{"compound": "Ca6AuZn5", "space_group": "C2/m, no. 12", "system": "Mg dopant on a Zn site (MgZn) (next to 8 Ca), 1 in 15", "method": "PBEsol", "DOS within ~0.4 eV of EF [states/eV per atom]": 0.668}
{"compound": "Ti2MoS6", "system": "sheet", "method": "GFN1-xTB (tight binding)", "remark": "doubtful: the average over energy may be far from the value at the Fermi level itself, and can even change the other way", "DOS within ~0.4 eV of EF [states/eV per atom]": 0.889}
{"compound": "6R-tantalum(IV) selenide", "space_group": "R3m, no. 160", "system": "Sr dopant on a Ta site (SrTa) (site 1 of 2), 1 in 8", "method": "r²SCAN", "DOS within ~0.4 eV of EF [states/eV per atom]": 0.437}
{"compound": "Ta3B2", "space_group": "P4/mbm", "system": "Sb substituting for Ta (12-fold site), 1 in 18", "method": "r²SCAN", "DOS within ~0.4 eV of EF [states/eV per atom]": 0.271}
{"compound": "Sc2SeS", "space_group": "P63/mmc", "system": "Cl substituting for Se, 1 in 8", "method": "MS-B86bl", "DOS within ~0.4 eV of EF [states/eV per atom]": 0.413}
{"compound": "YZnGe", "space_group": "P63/mmc, no. 194", "method": "HSE06", "DOS within ~0.4 eV of EF [states/eV per atom]": 0.167}
{"compound": "La4Si3", "space_group": "I-43d, no. 220", "system": "neutral La vacancy (VLa), 28-atom cell", "method": "HSEsol", "DOS within ~0.4 eV of EF [states/eV per atom]": 0.536}
{"compound": "Fe7Ir", "space_group": "I4/mmm, no. 139", "system": "neutral Fe vacancy (VFe) (site 1 of 3), 32-atom cell", "method": "MS-B86bl", "DOS within ~0.4 eV of EF [states/eV per atom]": 0.813, "spin polarization near the Fermi level [%]": 11.99, "total spin moment per cell [μB]": 70.47, "highest spin magnetic moment among all atomic sites [μB]": 2.663}
{"compound": "MgRh3B", "space_group": "Amm2, no. 38", "system": "neutral Mg vacancy (VMg), 30-atom cell", "method": "HSE03", "DOS within ~0.4 eV of EF [states/eV per atom]": 0.582}
{"compound": "Ba5Cd6", "space_group": "P-6m2, no. 187", "method": "HSEsol+SOC", "DOS within ~0.4 eV of EF [states/eV per atom]": 0.776}
{"compound": "Zr4Ti4Zn4Ga3Si", "space_group": "I222, no. 23", "method": "PBEsol", "DOS within ~0.4 eV of EF [states/eV per atom]": 0.747, "E_mix (ref. ZrTiZnGa and ZrTiZnSi, both I-4m2) [meV atom⁻¹]": -2.943}
{"compound": "Fe3Ge", "space_group": "Fm-3m, no. 225", "system": "Ni dopant on a Fe site (NiFe) (next to 4 Fe and 4 Ge), 1 in 24", "method": "r²SCAN", "DOS within ~0.4 eV of EF [states/eV per atom]": 0.702, "spin polarization near the Fermi level [%]": -46.25, "total spin moment per cell [μB]": 56.26, "highest spin magnetic moment among all atomic sites [μB]": 2.765}